At the r2SCAN+rVV10 level, platinum triiodide (C2/c, No. 15) shows a single-crystal elastic constant C11 of 29.1 GPa, a single-crystal elastic constant C12 of 11.5 GPa, a single-crystal elastic constant C13 of 13.9 GPa, a single-crystal elastic constant C22 of 39.5 GPa, a single-crystal elastic constant C23 of 18.0 GPa and a single-crystal elastic constant C33 of 56.6 GPa.

At the r2SCAN+U+rVV10 level, C12H24Ca2CoN6O24 (P-1) shows a single-crystal elastic constant C44 of 11.3 GPa, a single-crystal elastic constant C55 of 15.2 GPa, a single-crystal elastic constant C66 of 15.2 GPa, a single-crystal elastic constant C14 of -2.2 GPa, a single-crystal elastic constant C15 of -0.8 GPa and a single-crystal elastic constant C16 of 6.9 GPa.

At the r2SCAN+rVV10 level, C11H24BrNO2 (P-1, No. 2) shows a single-crystal elastic constant C24 of 0.1 GPa, a single-crystal elastic constant C25 of -1.1 GPa, a single-crystal elastic constant C26 of 1.9 GPa, a single-crystal elastic constant C34 of 1.5 GPa, a single-crystal elastic constant C35 of 3.4 GPa and a single-crystal elastic constant C36 of 0.9 GPa.

At the r²SCAN level, sodium calcium pyrophosphate (P-1, No. 2) shows a single-crystal elastic constant C11 of 100 GPa, a single-crystal elastic constant C12 of 29.9 GPa, a single-crystal elastic constant C13 of 29.3 GPa, a single-crystal elastic constant C22 of 82.2 GPa, a single-crystal elastic constant C23 of 24.0 GPa and a single-crystal elastic constant C33 of 106 GPa.